DFT results

Calculations on TiAl on β-Ga2O3(100) with r2SCAN meta-GGA yield an interfacial energy of -1.63 J/m^2.

With r2SCAN with HSE06 band edges, we obtain for the ReB2/GaAs(110) contact (remark: this method failed its lab check) an electron injection barrier of 0.45 eV and a hole injection barrier of 0.78 eV.

With r2SCAN+rVV10, we obtain for W(110)/GaPO4(01−12) a metal–substrate distance of 1.31 Å.

With r2SCAN with HSE06 band edges, we obtain for the WNi4/AlN(000-1) contact (remark: this method failed its lab check) an electron injection barrier of 2.92 eV and a hole injection barrier of 2.69 eV.

Calculations on ScSi on Si(111), with segregated Sn with r2SCAN with HSE06 band edges (remark: this method failed its lab check) yield an electron injection barrier of 0.42 eV and a hole injection barrier of 0.70 eV.

With HSE06 + spin-orbit coupling, we obtain for a Si/Ge heterostructure on a (110) Si substrate a conduction band lineup (second layer measured from the first layer) of 0.144 eV, a valence band lineup (first layer measured from the second layer) of -1.094 eV, a calculated energy gap of the first layer of 1.123 eV and a calculated energy gap of the second layer of 0.173 eV. Experiment gives the interface of Ge with Si a valence band offset of 0.78 eV (in size, unstrained, derived from SiGe alloy core levels assumed as reference, spatially resolved EELS). Experiment gives the interface of Si with Ge a conduction band offset of 0.05 eV (in size, (001) face, Ge deposited by CVD on (001) Si, probably not pseudomorphic, reverse-bias capacitance).

Calculations on cubic Mg3NF3(100) with a cubic Nb(100) overlayer with r2SCAN+rVV10 yield a shortest nearest-neighbor distance across the interface of 2.07 Å and a dipole-induced potential shift at the interface of 1.48 eV.

Calculations on Pm-3m YPt3(110) on P42/mnm MnF2(100) with r2SCAN+rVV10 with HSE06 band edges (remark: this method failed a lab check: a barrier's change between two metals on one substrate) yield an electron injection barrier of 2.45 eV and a hole injection barrier of 2.37 eV.

With r2SCAN+rVV10, we obtain for rhombohedral Sb2Te3(0001) with a cubic HoHg(110) overlayer (remark: this method failed a lab check: work of separation) a work of separation per unit area of 1.16 J/m^2.

Calculations on Fm-3m BaSe(100) on Pbca HfO2(001) with r2SCAN+rVV10 with HSE06 band edges yield a valence band lineup (film measured from the substrate) of 2.57 eV and a conduction band lineup (film measured from the substrate) of -0.77 eV.

Calculations on tetragonal CuAlS2(110) deposited on monoclinic SrSiO3(11-1) with r2SCAN+rVV10 with HSE06 band edges yield a valence band lineup (film measured from the substrate) of 2.14 eV and a conduction band lineup (film measured from the substrate) of -1.18 eV.

Calculations on NbN on Si(001) with r2SCAN with HSE06 band edges (remark: this method failed its lab check) yield an electron injection barrier of 0.80 eV and a hole injection barrier of 0.32 eV.

Calculations on As_Si at the CoSi2(110)/Si(110) interface (1.59×10¹⁴ cm⁻²) with HSE06 hybrid DFT (remark: an idealized interface; the same calculation in r2SCAN failed its lab check) yield a change in the conduction-band Schottky barrier with dopant segregation (doped − undoped) of -0.20 eV.

With r2SCAN+rVV10, we obtain for tetragonal AlInAs2(001) [zincblende (100)] deposited on tetragonal CdSnAs2(100), fit 4 (remark: not checked against measurements) a valence band lineup (film measured from the substrate) of -0.23 eV and a conduction band lineup (film measured from the substrate) of 0.90 eV.

Calculations on crystalline Pt3Mo on amorphous Al2O3 with 4.5 O/nm² between them with r2SCAN with HSE06 band edges (remark: a learned potential made the glass; doubtful) yield a hole injection barrier of 2.627 eV.

With r2SCAN with HSE06 band edges, we obtain for the VAu2/6H-SiC(000-1) contact (remark: this method failed its lab check) an electron injection barrier of 0.68 eV and a hole injection barrier of 2.23 eV.

With r2SCAN meta-GGA, we obtain for Lu3Zr on SiO2 (remark: a learned potential made the glass) an effective work function (EWF) of 3.288 eV, a work function of the metal surface exposed by separating the interface of 2.912 eV and an unrelaxed W_sep of 2.915 J/m^2.

With HSE06 + spin-orbit coupling, we obtain for a Zn0.875Cd0.125Se0.0625Te0.9375/In0.125Al0.875As0.125Sb0.875 heterostructure on a (110) CdSe substrate (remark: this method failed a lab check: barrier for electrons) a conduction band lineup (second layer measured from the first layer) of 0.094 eV.

Calculations on P21/m ZrS3(001) on R-3m RbSmSe2(10-14) with r2SCAN+rVV10 with HSE06 band edges (remark: 4f levels left out) yield a valence band lineup (film measured from the substrate) of -1.72 eV and a conduction band lineup (film measured from the substrate) of -2.27 eV.

Calculations on NiAl(110)/anatase-structured TiO2(101) with r2SCAN+rVV10 yield a metal–substrate distance of 1.60 Å.

Calculations on cubic ZnS(110) deposited on SiO2(110) (I-42d) with r2SCAN+rVV10 with HSE06 band edges yield a valence band lineup (film measured from the substrate) of 2.83 eV and a conduction band lineup (film measured from the substrate) of -1.59 eV. Measurements on the interface of SiO2 with ZnS find a valence band offset of 2.8 eV (ZnS's edge is the higher, (111) face).

Calculations on K0.5Ag0.5TaO3/KNbO3 on SrTiO3(001) with a dielectric-dependent hybrid + spin-orbit coupling yield a valence band lineup (first layer measured from the second layer) of 0.282 eV, a calculated energy gap of the first layer of 3.496 eV and a calculated energy gap of the second layer of 2.983 eV.

With r2SCAN meta-GGA, we obtain for the Er3Si5/Si(110) contact, with B segregated at the interface an interfacial energy of 0.56 J/m^2.

With r2SCAN with HSE06 band edges, we obtain for crystalline TaZr on amorphous HfSiO4 with 2 O/nm² between them (remark: a learned potential made the glass; doubtful) a hole injection barrier of 4.846 eV.

Calculations on a SrSn0.25Ti0.75O3/CaTiO3 heterostructure on a (001) SrTiO3 substrate with a dielectric-dependent hybrid + spin-orbit coupling (remark: this method failed a lab check: barrier for electrons) yield a conduction band lineup (second layer measured from the first layer) of 0.108 eV.

Calculations on the 2D heterostructure MoS2/ZrS2 with HSE06 with r2SCAN's spin-orbit shift yield a calculated energy gap of the bottom layer of 1.981 eV and a calculated energy gap of the top layer of 2.074 eV.

Calculations on tetragonal HgCdTe2(001) [zincblende (100)] with a tetragonal NdSF(001) overlayer with r2SCAN+rVV10 yield a work of separation per unit area of 0.30 J/m^2, a shortest nearest-neighbor distance across the interface of 2.91 Å and a dipole-induced potential shift at the interface of 0.10 eV.

With r2SCAN meta-GGA, we obtain for Co_W substitutional defect at the interface between WSi2(110) and Si(001) (1.12×10¹⁴ cm⁻²) (remark: another sort of site lies lower; an idealized interface; this method failed its lab check) a Schottky barrier height for electrons of 0.61 eV and a Schottky barrier height to p-type material, φ_Bp of 0.17 eV.

Calculations on a NaNbO3/YSc0.25In0.75O3 heterostructure on a (001) NaNbO3 substrate with a dielectric-dependent hybrid + spin-orbit coupling (remark: this method failed a lab check: barrier for electrons) yield a conduction band lineup (second layer measured from the first layer) of 2.422 eV.

Calculations on tetragonal NbP(101) with a tetragonal SrGa4(112) overlayer with r2SCAN+rVV10 yield a work of separation per unit area of 1.95 J/m^2, a shortest nearest-neighbor distance across the interface of 2.38 Å and a contact potential difference of -0.66 eV.

Calculations on tetragonal CuInSe2(110) deposited on tetragonal AlGaAs2(100) [zincblende (110)] with r2SCAN+rVV10 with HSE06 band edges (remark: not checked against measurements) yield a valence band lineup (film measured from the substrate) of -0.11 eV and a conduction band lineup (film measured from the substrate) of -1.12 eV.

Calculations on hexagonal MoS2(0001) deposited on orthorhombic AlInN2(010) [wurtzite (10-10)] with r2SCAN+rVV10 with HSE06 band edges yield a valence band lineup (film measured from the substrate) of 0.14 eV and a conduction band lineup (film measured from the substrate) of -0.93 eV.